Simulation summary

When rock-salt ZrN (001) [Fm$\bar{3}$m, #225] (9.1 Å thick film) is calculated with PW91 (remark: doubtful: it includes the strain energy of another functional's geometry), the surface energy is 1.4 J/m2. We ran PET-OMat-S (machine-learned potential) on C49 TiSi$_2$ (001) (5.4 Å thick film) and found that its surface energy is 1.7 J/m2. We ran r2SCAN meta-GGA on the (100) surface of Mg3Zn2O5 [C2/m] (12.9 Å film) and found that its surface energy is 2.9 J/m2. We ran PET-OMAD-S (machine-learned potential) on the (11-20) surface of wurtzite ZnTe [P63mc] (8.7 Å film) and found that its surface energy is 0.3 J/m2. Experimentally, ZnTe (F-43m) has a surface energy of 0.56 J/m² ((110) face, fracture energy, fracture experiments).